Calculated properties

Q: What does r2SCAN give for CaAuInAl [Cmc2_1]?
A: The modulus of the gold nuclear quadrupole coupling e²Qq/h is 91.4 MHz and the highest ν_NQR(Au) is 52.0 MHz.

Q: What does r2SCAN give for TaNbRuPt [Pmmm]?
A: The EFG Vzz (Ru) is 1.73 ×10²¹ V/m², the modulus of the ruthenium nuclear quadrupole coupling e²Qq/h is 19.2 MHz and the highest ν_NQR(Ru) is 5.49 MHz.

Q: What does HSE06 give for CdPa4O10 [I4/m]?
A: The calculated Eg (direct) is 0.33 eV.

Task: estimate the r2SCAN result for BaSrMgTaO6 [F-43m].
Answer: spin stiffness D 580 meV Å² and Aex 1.7 pJ/m

Task: estimate the r2SCAN+rVV10 with HSE06 band edges result for a native Al interstitial in ordered Ga0.25Al0.75Sb [P-43m] (at the allowed chemical potentials that minimize its formation energy) (remark: further charges may be stable).
Answer: defect formation energy of the +1 charge state for EF at the valence band edge 0.95 eV and defect formation energy of the 0 charge state for EF at the valence band edge 2.06 eV

Task: estimate the r2SCAN+rVV10 result for rhombohedral bismuth ferrite (11-20) on a hexagonal silicon nitride (10-10) substrate.
Answer: shortest film–substrate distance 1.64 angstrom

Q: What does r2SCAN give for HfPd6Au5 [Cmmm]?
A: The EFG Vzz (Hf) is -2.02 ×10²¹ V/m².

Q: What does r2SCAN give for TbOsGa3 [Pm-3m]?
A: The lowest plasmon energy is 16.17 eV.

Task: estimate the r2SCAN with HSE06 band edges result for C incorporated on the O sublattice in Al17O21N3 [P1] (Wyckoff position 1a (0.15, 0.9, 0.17)) (remark: further charges may be stable).
Answer: number of unpaired electrons in the +2 charge state 0.00

Task: estimate the r2SCAN result for FeNiAl12 [Amm2].
Answer: current spin polarisation P 9 %

Q: What does HSE06 + SOC give for electrons as charge carriers in Sc2GeO5 [C2/c]?
A: The (PF/τ)_max (300 K, abs(S) ≥ 100 μV/K) is 4.0 ×10¹⁰ W/(m K² s).

Q: What does r2SCAN+rVV10 give for Fe(110) on Mo2C(101) (ζ-Fe2N structure)?
A: The work of separation is 4.20 J/m2, the min(W_sep, 2γ_metal) is 4.20 J/m2 and the Young contact angle θY is 61 degrees.

Task: estimate the r2SCAN result for Pt2Si3 [P6_3/mmc].
Answer: real part of the dielectric function at 633 nm -0.29

Q: What does r2SCAN give for BaCaSi [Pnma]?
A: The h⁺ polaron eff. mass is 1.1 m_0.

Task: estimate the r2SCAN result for Au-197 Mossbauer data on Mg2PdAu [P4/mmm].
Answer: quadrupole splitting ΔEQ of Au -0.48 mm/s, EFG Vzz (Au) -4.54 ×10²¹ V/m² and asymmetry parameter η of the Au EFG tensor 0.00

Task: estimate the r2SCAN result for the 193Ir Mössbauer spectrum of Mg4IrAg2 [R-3m].
Answer: quadrupole splitting ΔEQ of Ir -0.80 mm/s, EFG Vzz (Ir) -5.20 ×10²¹ V/m² and asymmetry parameter η of the Ir EFG tensor 0.00